{"compound": "polar orthorhombic (Pca21) Hf0.5Zr0.5O2 with Ti on 25% of the cation sites", "system": "stress-free, one quasi-random Hf12Zr12Ti8O64 cell", "method": "GGA-PBEsol", "remark": "not checked against measurements", "orientationally averaged ε_∞": 5.91}
{"compound": "hydrogenated amorphous carbon (a-C:H) with 36% H (modelled as C96H54)", "system": "one triplet O2 molecule, at one cell's bottleneck, in a ring of 23 C atoms, centred 1.54 Å from the nearest atom of the undisturbed glass, closest contact O to H 2.02 Å", "method": "PBE0-D3(BJ) on r2SCAN+rVV10 geometries", "remark": "not checked against measurements; the glass is a bond-switching model; the search can miss sites where the gas takes an electron or reacts; the top is approximate, as no saddle converged", "activation energy of permeability (peak of the lowest-barrier path across the glass, gas-phase reference) [eV]": 1.54, "percolation barrier for diffusion through the glass, measured from the deepest site [eV]": 1.28}
{"compound": "the gas-phase dissociative electron attachment e⁻ + B(O)H → BO⁻ + H", "method": "PBE0-D3(BJ)//ωB97X-D3(BJ)", "remark": "not checked against measurements", "thermochemical threshold at 0 K [eV]": 2.22}
{"compound": "amorphous In-Ga-O with In:Ga = 1:2", "system": "O atom (of a hydroxyl; neighbours Ga at 2.09 Å (which has 5 O), In at 2.22 Å (6 O), Ga at 2.30 Å (5 O); H at 0.978 Å; 0.98 Å from the defect) at interstitial H (charge -1; as a hydroxyl; nearest metals Ga at 2.5 Å, In at 2.6 Å, Ga at 2.6 Å, In at 2.8 Å and Ga at 2.9 Å)", "method": "r2SCAN meta-GGA", "remark": "such values missed their lab check; a learned potential made the glass; metals trap two of the electrons, and in HSE06 such forms are almost never as stable as charge +1; includes a lasting rearrangement of the glass", "¹⁷O NMR quadrupolar coupling parameter C_Q [MHz]": -4.69, "quadrupolar asymmetry parameter η_Q": 0.74}
{"compound": "Si(OH)3–OSiH3 + H2O (aqueous Si–O cleavage assisted by H2SO4, SiO2 cluster model)", "system": "associative route in 1 M pre-associated etchant with 3 extra explicit solvent waters", "method": "r2SCAN-D4/SMD//B3LYP-D4", "remark": "this method missed its lab check; in ωB97M-V/SMD it lies below a neighboring minimum, so is no barrier from that side", "G(TS2) − G(separated reactants) for H transfer at 25 °C [kJ mol⁻¹]": 64.9, "G_rel of the 3rd TS (Si-O bond-breaking step, T = 25 °C, zero at isolated reactants) [kJ mol⁻¹]": 70.0}
{"compound": "amorphous Ga-Zn-O with Ga:Zn = 2:1", "system": "H atom (neighbours Ga at 1.62 Å (which has 4 O); nearest O at 2.58 and 2.63 Å) at an O vacancy holding one H (charge -1; as H on metal; the missing O was bonded to 3 Ga; nearest metals Ga at 1.8 Å, Ga at 2.4 Å, Ga at 2.5 Å, Ga at 2.6 Å and Zn at 3.0 Å)", "method": "r2SCAN meta-GGA", "remark": "such values missed their lab check, which had only other elements; a learned potential made the glass; metals trap two of the electrons, and in HSE06 such forms are almost never as stable as charge +1", "quadrupolar coupling C_Q(²H) [MHz]": 0.059, "quadrupolar asymmetry parameter η_Q": 0.12}
{"compound": "non-crystalline SiO2 carrying 4.1 OH per nm² of surface", "system": "C atom (in C7H9O2Si; bonded to H and 2 C; one of 5 alike) of the adsorbed product of the step O-SiPh(OMe)2* + H2O → O-SiPh(OH)(OMe)* + MeOH (earlier: SiPh(OMe)3 binds at O-H and loses OMe as MeOH), at a coverage of 0.69/nm²", "method": "r2SCAN on r2SCAN+rVV10 geometries", "remark": "one small patch, and a learned potential made the glass; the surface is metastable, as it has a lower form; the product may have lower forms", "ground-state QTAIM charge of C [e]": -0.11, "Bader charge on core-ionised C, counting the hole's positive charge [e]": -1.24, "change in adsorbate Bader electron population from the ground state to the core-hole state (overestimates electron transfer)": 0.06, "initial-state ΔBE(C 1s) range across like atoms (max − min) [eV]": 0.27}
{"compound": "gaseous AsH2(nPr)", "method": "PBE0-D3(BJ)", "dipole moment of the molecule, μ [D]": 1.10, "highest occupied molecular orbital (HOMO) energy [eV]": -7.15, "calculated H-L gap [eV]": 6.85, "zero-point correction [kJ mol⁻¹]": 288.0, "S°_298 [J/(mol K)]": 333, "harmonic vibrational frequency of the most intense IR band [cm-1]": 2185}